Relaxed structures from a DFT study of Mn on In's site at the In core of the Lomer edge dislocation in InP (F-43m)

They can include metastable forms and reference structures, such as a clean host or a free molecule. Learned potentials proposed many of the starting structures, and made any amorphous part.

The defect in the dipole's cell (In279MnP280, charge +2, net moment 4 μB), relaxed in r2SCAN:
560
Lattice="20.6708 -20.9767 -2.0937 20.6722 20.9767 2.0832 0 0 16.707" pbc="T T T"
In 9.673 -1.156 -0.063
In 12.401 -1.152 -0.064
In 16.351 -0.867 -0.063
In 20.705 -18.76 -0.008
P 22.863 -17.252 -0.007
P 18.731 -17.21 -0.005
In 21.264 -12.772 -0.006
In 25.399 -12.796 -0.007
In 17.214 -12.655 -0.006
In 13.134 -12.457 -0.005
P 23.348 -11.26 -0.007
P 27.553 -11.338 -0.007
P 19.283 -11.202 -0.005
P 11.024 -11.101 -0.006
P 15.236 -11.108 -0.008
In 8.947 -6.949 -0.013
In 13.127 -6.935 -0.021
In 17.203 -6.84 -0.005
In 21.204 -6.74 -0.009
In 25.357 -6.731 -0.008
In 29.581 -6.642 -0.009
In 33.804 -6.644 -0.009
P 11.032 -5.579 -0.027
P 6.947 -5.438 -0.021
P 15.127 -5.421 -0.037
P 19.125 -5.225 -0.014
P 23.235 -5.222 -0.008
P 27.412 -5.169 -0.009
P 35.975 -5.172 -0.009
P 31.693 -5.055 -0.009
In 1.562 -0.763 -0.004
In 5.71 -0.835 -0.015
In 20.48 -0.766 -0.012
In 24.685 -0.734 -0.008
In 38.699 -0.734 -0.011
In 28.965 -0.646 -0.008
In 34.418 -0.646 -0.009
P 9.122 -2.641 1.982
P 12.937 -2.642 1.982
In 8.536 2.038 2.047
In 13.517 2.031 2.038
P 20.228 -20.202 2.083
In 23.126 -15.777 2.082
In 19.005 -15.744 2.083
P 25.284 -14.308 2.081
P 21.112 -14.248 2.082
P 17.119 -14.085 2.084
In 19.301 -9.757 2.084
In 23.366 -9.757 2.081
In 27.548 -9.786 2.081
In 11.03 -9.703 2.081
In 15.232 -9.714 2.081
P 8.918 -8.345 2.077
P 13.136 -8.335 2.07
P 17.271 -8.255 2.085
P 25.45 -8.25 2.081
P 21.314 -8.218 2.08
P 29.62 -8.196 2.08
In 11.03 -4.249 2.088
In 7.029 -4.044 2.071
In 15.032 -4.045 2.066
In 18.91 -3.775 2.077
In 23.019 -3.74 2.081
In 27.262 -3.659 2.081
In 36.124 -3.661 2.079
In 31.693 -3.506 2.08
P 5.26 -2.277 2.078
P 16.792 -2.273 2.065
P 20.879 -2.219 2.079
P 25.044 -2.204 2.081
P 38.343 -2.205 2.078
P 29.363 -2.113 2.081
P 34.024 -2.114 2.079
In 4.218 2.2 2.074
In 17.824 2.192 2.068
In 22.009 2.213 2.079
In 26.102 2.25 2.082
In 37.284 2.25 2.078
In 29.916 2.757 2.08
In 33.469 2.757 2.079
P 11.022 3.236 2.076
P 6.477 3.614 2.09
P 15.568 3.614 2.088
P 19.849 3.719 2.081
P 23.983 3.765 2.082
P 27.809 4.071 2.081
P 35.577 4.07 2.079
P 31.693 4.471 2.08
In 8.945 8.032 2.085
In 13.098 8.029 2.083
In 17.317 8.174 2.082
In 21.447 8.192 2.076
In 25.502 8.319 2.078
In 29.585 8.521 2.079
P 11.022 9.621 2.085
P 15.163 9.635 2.084
P 19.369 9.711 2.082
P 23.429 9.768 2.079
P 27.481 9.868 2.076
In 25.526 14.139 2.078
In 17.359 14.242 2.084
In 21.513 14.231 2.082
P 23.596 15.747 2.078
P 19.483 15.752 2.082
In 20.705 -18.759 4.173
P 22.863 -17.252 4.171
P 18.73 -17.209 4.171
In 21.264 -12.772 4.171
In 25.399 -12.796 4.17
In 17.213 -12.654 4.172
In 13.133 -12.457 4.173
P 23.347 -11.26 4.17
P 27.552 -11.338 4.169
P 19.282 -11.202 4.172
P 11.027 -11.095 4.174
P 15.234 -11.107 4.172
In 8.925 -6.968 4.174
In 13.13 -6.967 4.172
In 17.202 -6.838 4.172
In 21.208 -6.744 4.171
In 25.359 -6.732 4.17
In 29.582 -6.643 4.169
In 33.804 -6.644 4.168
P 11.026 -5.613 4.173
P 6.943 -5.435 4.174
P 15.109 -5.432 4.173
P 19.128 -5.227 4.171
P 23.236 -5.223 4.17
P 27.414 -5.17 4.169
P 35.974 -5.172 4.167
P 31.694 -5.055 4.168
In 9.101 -1.524 4.173
In 12.959 -1.526 4.172
In 1.548 -0.77 4.176
In 5.639 -0.839 4.174
In 16.413 -0.845 4.172
In 20.497 -0.774 4.171
In 24.69 -0.735 4.17
In 38.697 -0.735 4.167
In 28.968 -0.647 4.169
In 34.418 -0.647 4.168
P 7.954 0.657 4.174
P 14.096 0.66 4.173
P 3.73 0.772 4.175
P 18.317 0.77 4.172
P 22.488 0.774 4.171
P 26.7 0.83 4.17
P 36.688 0.83 4.167
P 30.577 1.377 4.169
P 32.81 1.377 4.168
In 11.023 4.836 4.174
In 6.663 5.122 4.175
In 15.382 5.118 4.173
In 19.588 5.194 4.171
In 23.711 5.229 4.17
In 27.697 5.504 4.169
In 35.692 5.503 4.168
In 31.694 5.822 4.168
P 8.923 6.46 4.174
P 13.122 6.459 4.173
P 17.431 6.665 4.172
P 21.603 6.725 4.171
P 25.596 6.892 4.169
P 29.59 7.135 4.169
P 33.799 7.133 4.167
In 11.022 11.185 4.173
In 15.168 11.186 4.173
In 19.351 11.212 4.171
In 23.416 11.212 4.17
In 27.488 11.261 4.166
P 17.268 12.722 4.172
P 25.447 12.72 4.168
P 13.097 12.778 4.173
P 21.404 12.754 4.17
In 19.697 17.235 4.171
In 23.808 17.203 4.167
P 21.839 18.757 4.168
P 20.231 -20.206 6.26
In 23.124 -15.776 6.261
In 19.004 -15.745 6.26
P 25.283 -14.309 6.257
P 21.11 -14.247 6.259
P 17.117 -14.085 6.261
In 19.301 -9.757 6.259
In 23.366 -9.757 6.259
In 27.548 -9.786 6.257
In 11.031 -9.702 6.266
In 15.232 -9.714 6.264
P 8.92 -8.344 6.271
P 13.136 -8.334 6.275
P 17.271 -8.255 6.259
P 25.45 -8.251 6.258
P 21.314 -8.217 6.261
P 29.62 -8.197 6.257
In 11.03 -4.249 6.258
In 7.029 -4.044 6.277
In 15.031 -4.045 6.279
In 18.91 -3.775 6.265
In 23.019 -3.74 6.26
In 27.262 -3.659 6.258
In 36.125 -3.661 6.256
In 31.693 -3.506 6.257
P 5.26 -2.277 6.271
P 16.792 -2.273 6.278
P 20.879 -2.219 6.263
P 25.044 -2.205 6.259
P 38.343 -2.205 6.255
P 29.363 -2.114 6.258
P 34.024 -2.114 6.256
In 8.536 2.039 6.301
In 13.518 2.031 6.308
In 4.218 2.2 6.277
In 17.824 2.192 6.275
In 22.009 2.213 6.262
In 26.102 2.25 6.259
In 37.284 2.25 6.255
In 29.917 2.758 6.257
In 33.469 2.758 6.257
P 11.022 3.236 6.271
P 6.477 3.614 6.259
P 15.568 3.614 6.257
P 19.849 3.719 6.262
P 23.983 3.765 6.259
P 27.809 4.071 6.257
P 35.577 4.07 6.256
P 31.693 4.472 6.257
In 8.945 8.032 6.263
In 13.098 8.03 6.263
In 17.318 8.174 6.262
In 21.449 8.193 6.266
In 25.503 8.32 6.259
In 29.587 8.525 6.258
P 11.022 9.621 6.262
P 15.164 9.635 6.261
P 19.369 9.711 6.261
P 23.431 9.769 6.262
P 27.482 9.87 6.258
In 25.52 14.137 6.257
In 17.358 14.241 6.26
In 21.51 14.23 6.259
P 23.593 15.747 6.258
P 19.482 15.752 6.26
P 9.122 -2.641 6.364
P 12.936 -2.641 6.363
In 20.703 -18.761 8.348
P 22.861 -17.255 8.348
P 18.729 -17.211 8.348
In 21.264 -12.772 8.348
In 25.398 -12.796 8.346
In 17.214 -12.655 8.35
P 23.347 -11.26 8.347
P 27.551 -11.337 8.346
P 19.282 -11.201 8.348
In 17.203 -6.839 8.348
In 25.357 -6.731 8.347
In 29.581 -6.642 8.346
In 33.804 -6.644 8.345
P 23.235 -5.223 8.348
P 27.412 -5.17 8.347
P 35.974 -5.172 8.345
P 31.693 -5.055 8.346
In 24.685 -0.734 8.348
In 38.699 -0.734 8.344
In 28.965 -0.646 8.346
In 34.418 -0.646 8.344
P 18.292 0.741 8.349
P 22.483 0.77 8.348
P 26.697 0.829 8.347
P 36.688 0.829 8.343
P 30.575 1.376 8.345
P 32.808 1.377 8.345
In 27.694 5.503 8.346
In 35.69 5.502 8.345
In 31.692 5.822 8.345
P 17.43 6.661 8.35
P 25.592 6.889 8.348
P 29.587 7.134 8.345
P 33.798 7.132 8.345
In 15.167 11.187 8.35
In 19.351 11.215 8.349
In 23.419 11.219 8.348
In 27.489 11.263 8.35
P 17.267 12.723 8.349
P 25.45 12.724 8.349
P 21.404 12.756 8.349
In 19.697 17.235 8.349
In 13.134 -12.457 8.351
P 11.024 -11.101 8.352
P 15.235 -11.108 8.353
In 8.947 -6.949 8.361
In 13.127 -6.935 8.367
In 21.205 -6.74 8.351
P 11.033 -5.579 8.374
P 6.948 -5.436 8.37
P 15.127 -5.421 8.382
P 19.126 -5.225 8.357
In 9.673 -1.156 8.409
In 12.402 -1.153 8.411
In 16.351 -0.866 8.407
In 1.562 -0.763 8.355
In 5.711 -0.836 8.364
In 20.481 -0.766 8.355
P 7.926 0.632 8.363
P 14.138 0.64 8.373
P 3.752 0.746 8.354
In 11.019 4.844 8.362
In 6.66 5.116 8.353
In 15.381 5.112 8.352
In 19.577 5.173 8.365
In 23.706 5.225 8.351
P 8.917 6.463 8.351
P 13.122 6.46 8.35
P 21.592 6.711 8.356
In 11.022 11.184 8.351
P 13.096 12.778 8.35
In 23.808 17.203 8.35
P 21.839 18.757 8.35
P 20.237 -20.208 10.436
In 23.123 -15.777 10.435
In 19.004 -15.746 10.436
P 25.279 -14.305 10.435
P 21.109 -14.247 10.436
P 17.118 -14.086 10.437
In 19.301 -9.756 10.436
In 23.365 -9.757 10.436
In 27.547 -9.786 10.434
In 11.029 -9.703 10.441
In 15.232 -9.709 10.441
P 8.922 -8.34 10.449
P 13.133 -8.337 10.448
P 17.273 -8.254 10.439
P 25.449 -8.25 10.435
P 21.314 -8.218 10.439
P 29.62 -8.197 10.434
In 11.053 -4.147 10.443
In 18.867 -3.747 10.435
In 23.008 -3.738 10.437
In 27.256 -3.657 10.435
In 36.125 -3.659 10.433
In 31.691 -3.505 10.434
P 9.111 -2.586 10.44
P 12.994 -2.589 10.43
P 5.264 -2.272 10.447
P 20.868 -2.224 10.437
P 25.036 -2.204 10.436
P 38.344 -2.205 10.432
P 29.359 -2.113 10.435
P 34.023 -2.114 10.433
In 4.213 2.194 10.444
In 21.996 2.206 10.44
In 26.095 2.248 10.435
In 37.283 2.25 10.432
In 29.913 2.757 10.432
In 33.466 2.756 10.434
P 11.012 3.236 10.438
P 6.464 3.62 10.442
P 15.565 3.619 10.438
P 23.973 3.758 10.438
P 27.804 4.069 10.434
P 35.574 4.068 10.433
P 31.69 4.47 10.433
In 8.942 8.032 10.441
In 13.098 8.028 10.441
In 17.315 8.175 10.437
In 21.449 8.198 10.438
In 25.502 8.32 10.436
In 29.585 8.522 10.435
P 11.021 9.62 10.439
P 15.162 9.636 10.438
P 19.367 9.712 10.437
P 23.431 9.771 10.436
P 27.481 9.868 10.439
In 25.527 14.141 10.439
In 17.359 14.243 10.438
In 21.513 14.232 10.438
P 23.596 15.748 10.44
P 19.483 15.753 10.438
In 7.07 -4.001 10.453
In 15.054 -3.972 10.467
In 8.517 2.042 10.45
In 13.512 2.034 10.469
In 17.783 2.144 10.459
P 19.819 3.68 10.455
P 16.816 -2.182 10.559
In 20.703 -18.76 12.524
P 22.861 -17.254 12.523
P 18.729 -17.211 12.524
In 21.264 -12.772 12.524
In 25.398 -12.796 12.524
In 17.215 -12.656 12.526
In 13.135 -12.458 12.526
P 23.347 -11.26 12.524
P 27.551 -11.337 12.523
P 19.283 -11.202 12.525
P 11.024 -11.104 12.527
P 15.237 -11.111 12.526
In 8.954 -6.925 12.527
In 13.116 -6.923 12.526
In 17.209 -6.831 12.526
In 21.198 -6.734 12.524
In 25.355 -6.73 12.523
In 29.581 -6.642 12.522
In 33.804 -6.644 12.521
P 11.035 -5.551 12.527
P 6.943 -5.433 12.528
P 15.126 -5.429 12.526
P 19.127 -5.213 12.525
P 23.234 -5.222 12.524
P 27.411 -5.17 12.523
P 35.974 -5.172 12.521
P 31.693 -5.055 12.522
In 9.69 -1.237 12.528
In 12.511 -1.231 12.527
In 1.573 -0.763 12.53
In 5.742 -0.828 12.529
Mn 16.226 -0.822 12.524
In 20.409 -0.782 12.524
In 24.658 -0.736 12.523
In 38.702 -0.734 12.52
In 28.956 -0.646 12.523
In 34.418 -0.646 12.521
P 7.984 0.615 12.528
P 18.129 0.617 12.525
P 3.768 0.743 12.529
P 14.177 0.656 12.527
P 22.43 0.751 12.524
P 26.678 0.824 12.523
P 36.689 0.828 12.52
P 30.57 1.377 12.522
P 32.804 1.375 12.521
In 11.015 4.837 12.527
In 6.654 5.123 12.528
In 15.384 5.115 12.526
In 19.581 5.184 12.525
In 23.706 5.226 12.524
In 27.693 5.502 12.522
In 35.691 5.501 12.521
In 31.692 5.821 12.522
P 8.915 6.463 12.527
P 13.121 6.458 12.527
P 17.431 6.667 12.525
P 21.596 6.717 12.524
P 25.592 6.888 12.523
P 29.587 7.131 12.522
P 33.798 7.13 12.521
In 11.021 11.184 12.527
In 15.167 11.187 12.526
In 19.35 11.215 12.525
In 23.418 11.218 12.524
In 27.493 11.268 12.527
P 17.267 12.724 12.526
P 25.448 12.722 12.525
P 13.095 12.778 12.527
P 21.403 12.755 12.525
In 19.701 17.239 12.526
In 23.819 17.213 12.527
P 21.842 18.759 12.526
P 16.815 -2.182 14.491
P 20.231 -20.205 14.613
In 23.124 -15.776 14.61
In 19.005 -15.746 14.613
P 25.284 -14.31 14.613
P 21.11 -14.247 14.613
P 17.119 -14.087 14.614
In 19.302 -9.757 14.614
In 23.365 -9.756 14.612
In 27.548 -9.786 14.611
In 11.029 -9.703 14.612
In 15.233 -9.709 14.61
P 8.922 -8.34 14.606
P 13.133 -8.337 14.605
P 17.274 -8.255 14.613
P 25.45 -8.25 14.611
P 21.314 -8.217 14.61
P 29.62 -8.197 14.611
In 11.052 -4.147 14.611
In 7.069 -4.003 14.603
In 15.053 -3.973 14.585
In 18.866 -3.746 14.614
In 23.008 -3.738 14.611
In 27.256 -3.657 14.61
In 36.125 -3.66 14.609
In 31.691 -3.505 14.61
P 9.109 -2.587 14.614
P 12.994 -2.59 14.624
P 5.263 -2.273 14.61
P 20.867 -2.224 14.612
P 25.036 -2.204 14.611
P 38.344 -2.205 14.608
P 29.359 -2.113 14.61
P 34.023 -2.114 14.61
In 8.517 2.042 14.606
In 13.512 2.034 14.585
In 17.782 2.144 14.592
In 4.213 2.195 14.615
In 21.996 2.206 14.608
In 26.095 2.248 14.611
In 37.283 2.25 14.608
In 29.913 2.757 14.611
In 33.466 2.756 14.609
P 11.011 3.236 14.616
P 6.463 3.62 14.614
P 15.565 3.619 14.615
P 19.818 3.68 14.595
P 23.972 3.757 14.609
P 27.804 4.068 14.61
P 35.574 4.068 14.609
P 31.69 4.47 14.61
In 8.942 8.032 14.615
In 13.098 8.028 14.613
In 17.315 8.175 14.614
In 21.448 8.197 14.611
In 25.501 8.319 14.611
In 29.584 8.52 14.61
P 11.021 9.62 14.616
P 15.162 9.636 14.615
P 19.367 9.712 14.614
P 23.431 9.771 14.611
P 27.48 9.866 14.611
In 25.528 14.145 14.612
In 17.359 14.243 14.614
In 21.513 14.233 14.613
P 23.594 15.748 14.612
P 19.483 15.753 14.613
P 7.926 0.632 16.692
P 14.138 0.641 16.68
P 3.751 0.746 16.704
P 18.292 0.741 16.701
P 22.483 0.77 16.7
P 26.697 0.829 16.7
P 36.688 0.829 16.697
P 30.576 1.377 16.699
P 32.809 1.377 16.698
In 11.019 4.844 16.692
In 6.66 5.116 16.704
In 15.38 5.112 16.701
In 19.577 5.173 16.684
In 23.705 5.224 16.697
In 27.693 5.501 16.699
In 35.691 5.501 16.697
In 31.692 5.821 16.698
P 8.917 6.463 16.704
P 13.122 6.46 16.703
P 17.429 6.661 16.702
P 21.591 6.711 16.692
P 25.591 6.887 16.698
P 29.587 7.131 16.699
P 33.798 7.13 16.698
In 11.022 11.184 16.703
In 15.167 11.187 16.703
In 19.351 11.215 16.701
In 23.418 11.217 16.7
In 27.493 11.268 16.695
P 17.267 12.723 16.702
P 25.448 12.721 16.697
P 13.096 12.778 16.703
P 21.404 12.755 16.7
In 19.7 17.239 16.701
In 23.818 17.212 16.698
P 21.841 18.758 16.7
